L11 CoPt in R-3m, (11-20) surface, 9.3 Å film by SevenNet-0 (machine-learned potential) -> surface energy γ 1.99 J m-2
NbIr$_3$, (111) thin film, about 9 Å thick, with Co for the outermost Ir by DFT (PBE) (remark: doubtful) -> minimum distance d$_{min}$ from a substitution site to any atom in the rest of the slab 2.526 Å
SiGeO4 in I41md by PBE+D3 (remark: doubtful: it includes the strain energy of another functional's geometry) -> energy of mixing ΔE$_{mix}$ (reference states: SiO$_2$ and GeO$_2$, both in space group P42/mnm) 23.76 meV per atom
body-centered cubic Na by revPBE+D3 -> N(E) within ~0.4 eV of E$_F$ 0.485 states/eV per atom
NiTe$_2$ in C2/m, monoclinic, under -0.75% of biaxial strain in the (10-10) plane by DFT-LDA -> N(E) within ~0.4 eV of E$_F$ 0.528 states/eV per atom
MgHgZnTe$_3$ in Imm2, orthorhombic, (100) surface plane, 4.5 Å film by HSE06@PBE -> IP 5.71 eV
WReS$_2$Se$_2$ in Pm, monoclinic by r²SCAN+rVV10 -> N(E) within ~0.4 eV of E$_F$ 0.375 states/eV per atom
Na2TaNbO6 in C2 by DFT (PBEsol) -> average nearest-neighbor distance around Na (CN = 4) 2.327 Å
PtNi$_2$ in P-3m1, trigonal, (10-11) surface plane, 10.7 Å film by DFT (PBEsol) -> N(E) within ~0.2 eV of E$_F$ 1.633 states/eV per atom, spin polarization around the Fermi energy -69.15 %, largest on-site spin moment 0.788 μB
LaLuO$_3$ in P3m1, trigonal, (11-20) surface plane, 7.5 Å film by PBE0@PBE -> CBM depth below vacuum 0.81 eV
Zr$_3$Si$_3$N$_8$ in R3, rhombohedral, neutral silicon vacancy (V$_\text{Si}$), 28-atom cell by DFT (PBEsol) -> mean radial displacement of the defect's first coordination shell (positive outward) 0.435 Å, maximum change in position of a host atom 0.967 Å
ordered Si$_{0.625}$Ge$_{0.375}$ in P-43m, cubic by DFT (PBE) -> mixing enthalpy (reference states: Si and Ge, both in space group Fd-3m) 21.30 meV per atom
RuNiGeSi in Pm, monoclinic by DFT (PBEsol) (remark: doubtful: it includes the strain energy of another functional's geometry) -> formation enthalpy -0.48 eV per atom
InGaAlAs3 in Imm2, (100) surface, 4.1 Å film by DFT (PBEsol) -> average distance from each atom to its closest neighbor 2.439 Å, separation of the film's two opposite outermost atomic planes 2.715 Å, separation of the closest pair of atoms 2.400 Å
Au$_3$Cu$_3$Sn$_2$ in Amm2, orthorhombic, silver substitutional on gold (Ag$_\text{Au}$) (site 2 of 2), 16.7% Ag by DFT (r2SCAN) -> N(E) within ~0.4 eV of E$_F$ 0.273 states/eV per atom
Nb$_2$Se$_3$ in P2$_1$/m, monoclinic, (010) surface plane, 3.4 Å film by PET-OMat-S (machine-learned potential) -> surface energy γ 0.57 J m-2